First-principles data

Task: estimate the transition-state theory on optB88-vdW//r²SCAN+rVV10 result for bis(cyclopentadienyl)ruthenium adsorbed on TiN(111) with F adsorbed at full coverage in the would-be N positions of the next layer (0.93 nm² cell, gas at 10 Pa) (remark: not checked against measurements).
Answer: log10(equilibrium coverage) of the molecularly adsorbed species at 250 °C, as a fraction of sites and with reactions neglected -7.3

Task: estimate the transition-state theory on optB88-vdW//r²SCAN+rVV10 result for MoCl5 adsorbed on a full inhibitor layer of CF3C2H4SH (bound by CF3C2H4SH + NH2* → C3H4SF3* + NH3; 3.4 per nm²), less one molecule per cell, on amorphous Si3N4 with 4.3 NH2 and 4.3 NH per nm² (1.16 nm² cell, gas at 10 Pa) (remark: not checked against measurements; one patch of a glass that a learned potential made; the reference layer relaxed to a lower form; the slab has a lower form; with estimated vibrations).
Answer: log10(equilibrium coverage) of the molecularly adsorbed species at 400 °C, as a fraction of sites and with reactions neglected -5.6

Task: estimate the transition-state theory on HSE06-D3(BJ)//r²SCAN+rVV10 result for dichlorobis(cyclopentadienyl)hafnium adsorbed on a full inhibitor layer of butanethiol (bound by BuSH + OH* → C4H9S* + H2O; 3.3 per nm²) on OH-terminated amorphous HfO<sub>2</sub> (6.7 OH nm⁻²) (1.19 nm² cell, gas at 10 Pa) (remark: not checked against measurements; one patch of a glass that a learned potential made; with estimated vibrations).
Answer: log10(equilibrium coverage) of the molecularly adsorbed species at 250 °C, as a fraction of sites and with reactions neglected -5.9

Task: estimate the transition-state theory on HSE06-D3(BJ)//r²SCAN+rVV10 result for RuO4 adsorbed on amorphous SiO2 with 4.1 Si-CH3 per nm² (1.45 nm² cell, gas at 10 Pa) (remark: not checked against measurements; a lower, reacted state exists; one patch of a glass that a learned potential made; the slab may have a lower form).
Answer: log10(equilibrium coverage) of the molecularly adsorbed species at 250 °C, as a fraction of sites and with reactions neglected -5.8

Q: What does transition-state theory on r²SCAN+rVV10 give for tetrakis(ethylmethylamido)hafnium adsorbed on a full inhibitor layer of acetic acid (bound by AcOH → C2H3O2* + ½ H2; 7.6 per nm²) on bare Ru(0001) (1.57 nm² cell, gas at 10 Pa) (remark: not checked against measurements; the inhibitors move aside, over an unknown barrier; with estimated vibrations)?
A: The log10(equilibrium coverage) of the molecularly adsorbed species at 250 °C, as a fraction of sites and with reactions neglected is -10.6.

Task: estimate the transition-state theory on optB88-vdW//r²SCAN+rVV10 result for tetraisopropoxohafnium adsorbed on a full inhibitor layer of acetylacetone (enol) (bound by Hacac → C5H7O2* + ½ H2; 2.7 per nm²), less one molecule per cell, on bare (110) face of tungsten (1.48 nm² cell, gas at 10 Pa) (remark: not checked against measurements; with estimated vibrations).
Answer: log10(equilibrium coverage) of the molecularly adsorbed species at 250 °C, as a fraction of sites and with reactions neglected -4.4

Q: What does transition-state theory on HSE06-D3(BJ)//r²SCAN+rVV10 give for trimethylaluminium adsorbed on a full inhibitor layer of bis(dimethylamino)dimethylsilane (bound by SiMe2(NMe2)2 + H* → SiC4H12N* + C2H7N; 1.8 per nm²) on amorphous Al2O3 with 7.2 OH per nm² (1.11 nm² cell, gas at 10 Pa) (remark: not checked against measurements; one patch of a glass that a learned potential made; the slab has a lower form; with estimated vibrations)?
A: The log10(equilibrium coverage) of the molecularly adsorbed species at 250 °C, as a fraction of sites and with reactions neglected is -0.1.

Task: estimate the transition-state theory on optB88-vdW//r²SCAN+rVV10 result for MoO2Cl2 adsorbed on a full inhibitor layer of CF3COOH (bound by CF3COOH → C2OF3* + O* + ½ H2; 3.9 per nm²) on bare (110) face of molybdenum (1.54 nm² cell, gas at 10 Pa) (remark: not checked against measurements; with estimated vibrations).
Answer: log10(equilibrium coverage) of the molecularly adsorbed species at 400 °C, as a fraction of sites and with reactions neglected -2.8